Calculated properties

At the DFT-r2SCAN level, an O atom (bonded to 2 In and 2 Ga at 1.83 to 2.47 Å) in amorphous InGaO_x (In/Ga = 1/1) (undefected host, quenched structure no. 1) (remark: such values missed their lab check; a learned potential made the glass) shows a quadrupole coupling C_Q of ¹⁷O of 4.01 MHz and a field-gradient asymmetry η of 0.48.
According to DFT-HSE06, Ir on Ga's site in wurtzite GaN (P63mc) (net spin 2 μB at charge 0 and 3 μB at charge -1) (remark: such energies were too low in their lab check) has a vertical photoionization energy (electron release from charge -1) of 1.30 eV and a vertical emission energy if radiative (hole capture at charge -1) of 1.91 eV.
At the DFT-r2SCAN level, a substitutional F impurity at the O site paired with a Si-site vacancy in α-quartz SiO2 (charge +1, C1 symmetry, atom: the defect's O, with 1 O and 1 Si as neighbours) (remark: further local modes may be missing) shows a single-atom (Einstein) wavenumber (stiffest axis, with all other atoms held) of 752 cm-1, a single-atom (Einstein) wavenumber (middle axis, with all other atoms held) of 580 cm-1 and a single-atom (Einstein) wavenumber (softest axis, with all other atoms held) of 350 cm-1.
At the PBE0-D3(BJ)/SMD//B3LYP-D4 level, the conversion of Si(CH3)3(OSiH3) and H2O2 to Si(CH3)3(OOH) and SiH3(OH) in an aqueous medium (1 molar in pure water, molecules treated as undissociated, explicit solvent omitted) (remark: checked against only a few measurements) shows a Gibbs energy of reaction at 25 °C of 22.4 kJ/mol.
At the r2SCAN with semicore states level, a Zn atom (bonded to 4 O at 2.01 to 2.02 Å) in a-In–Ga–Zn–O with cation ratio In:Ga:Zn = 2:1:3 (undefected host, quenched structure no. 1) (remark: such values missed their lab check; a learned potential made the glass) shows a quadrupole coupling C_Q of ⁶⁷Zn of -17.1 MHz.
At the r2SCAN ΔSCF on r2SCAN+rVV10 geometries level, a C atom (bonded to 3 H and C) of intact adsorbed EtOH on clean (0001) face of Al2O3 in the alpha phase (adsorption density 0.73 nm⁻²) (remark: not checked against measurements) shows a core-level C 1s binding-energy shift (relative to C bonded to 3 H and C in gaseous EtOH) of -0.21 eV, an initial-state part of the C 1s shift (relative to C bonded to 3 H and C in gaseous EtOH) of 0.73 eV and a final-state (screening) part of the C 1s shift (relative to C bonded to 3 H and C in gaseous EtOH) of -0.94 eV.
According to DFT-HSE06, a substitutional Ti impurity at the Si site paired with a C-site vacancy in 4H-SiC (4H polytype, charge +1, spin 1/2, on the hexagonal site of C and the quasi-cubic site of Si, about Cs symmetry, nucleus: C with 4 Si at 1.87 to 1.93 Å, 2.87 Å from the atom with the most spin) has an isotropic ¹³C hyperfine coupling a of 37.3 MHz, an axial ¹³C hyperfine coupling b (A∥ = a + 2b) of 6.37 MHz, a net spin on the atom (in its Voronoi cell) of 0.065 electrons, a net s spin on the atom (in its PAW sphere) of 0.006 electrons and a net p spin on the atom (in its PAW sphere) of 0.033 electrons.
At the DFT-r2SCAN level, a recoil event initiated on the nitrogen sublattice of Si3N4 (β-Si3N4, 182-atom supercell, T = 0 K, single 24.8 eV recoil event, site not on a 3-fold axis, coordinated by 3 Si, initial velocity along [0.21 -0.78 0.57 1], 27° from the vector to a bonded atom, Si lying 1.5 Å along and 0.8 Å off the recoil line) (remark: not checked against measurements) shows a potential energy over the perfect crystal's (at the trajectory's highest frame) of 19.24 eV.
At the r2SCAN+rVV10//rev-vdW-DF2 level, the reaction NH3* + Cl* → NH2* + HCl* on the Co/Si-terminated CoSi(100) surface (remark: the same calculation in rev-vdW-DF2 missed its lab check; the slab's lower magnetic state isn't used) shows an activation barrier from the separately adsorbed reactants of 1.19 eV.
According to r2SCAN on r2SCAN+rVV10 geometries, a surface Si atom (bonded to H, 4 Ni and Si; 0.2 Å above the adsorbate-free surface's top heavy atom) beside reacted HCl (split into Cl (on Si) and H (on Si)) on clean NiSi(010) (Pnma setting, b the shortest axis) (adsorption density 0.89 nm⁻²) (remark: the thin slab distorts; the surface is metastable, as it has a lower form; other products may be lower) has a Bader charge of Si (ground state) of 0.86 e and a Bader charge of Si (with the core hole, counting its charge) of -0.06 e.
According to r2SCAN with HSE06 band edges, interstitial Ag in bixbyite In2O3 (Ia-3) (with the pure elements as reservoirs) (remark: a lower state may be missing; not checked against measurements) has a formation energy with Fermi level in mid gap of 2.20 eV and a most stable charge with Fermi level in mid gap of 1 e.
At the r2SCAN-D4/SMD//B3LYP-D4 with 12 explicit outer waters level, the formation of [PdCl3(H2O)]⁻ from [PdCl2(H2O)2] and Cl⁻ in water with release of H2O (remark: the same calculation in ωB97M-V/SMD missed its lab check; the method's mean absolute error on like measurements is 1.9 log units) shows a log10 of the binding constant at 25 °C of 2.1.
At the DFT-PBEsol level, B-substituted wurtzite Al0.67Sc0.33N (8.33% cation-site substitution) ((0001)-oriented film at +2% biaxial strain, single Al28Sc16B4N48 special quasirandom structure) (remark: the same calculation in r2SCAN+rVV10 missed its lab check) shows an optical permittivity perpendicular to c of 5.63 and an optical permittivity along c of 6.03.
At the scalar-relativistic MP2 level, a two-atom system of uncharged Ti and Os in free space (lowest electronic state found, relative to the separated-atom limit) (remark: not checked against measurements) shows an interaction energy (0.9 Å apart) of 213.3 eV.
At the RPBE//rev-vdW-DF2 level, the reaction H2O* + F* → HF* + OH* on Cu(111) (remark: a lower minimum lies just before the saddle; the top lies below the separated reactants or products) shows an activation barrier from the separately adsorbed reactants of 0.19 eV.
According to DFT-r2SCAN, fluorine incorporated in place of oxygen in the amorphous InGaZnO4 network (O site with d(O–Ga) = 1.89 Å, d(O–Zn) = 2.02 Å, d(O–In) = 2.18 Å in the defect-free cell) (remark: a learned potential made the glass; not checked against measurements; one site in one model; in a larger cell the conduction band may take its electrons) has a transition level below conduction band (+1/-1) of -1.49 eV.